DFT results

## SiH₃N(CH₃)₂* dissociation to SiH₂N(CH₃)₂* + H* on the (111) face of Si-terminated CoSi₂ carrying 1.8 PF₃ per nm², 1.12 nm² cell
harmonic transition-state theory on RPBE//rev-vdW-DF2 results
remark: any barrier to entering the layer is left out; may be too fast, as any rise to the separated fragments isn't counted
log10 γ (reaction probability per gas-phase collision with the surface, no blocking by the layer, 300 °C): -12.8

## Ti(CH₃)Cl₃* → Ti(CH₂)Cl₃* + H* on Si-terminated C54-TiSi₂(111) with preadsorbed CH₃ at 8.8 nm⁻², 1.36 nm² cell
harmonic transition-state theory on rev-vdW-DF2 results
remark: this method missed its lab check on clean surfaces' barriers; the surface itself rearranges; the layer rearranges into a higher form than its reference, and a lower one may exist; may include a further rebuilding of the surface; may be too fast, as any rise to the separated fragments isn't counted
log10 γ (reaction probability per gas-phase collision with the surface, no blocking by the layer, 300 °C): -20.2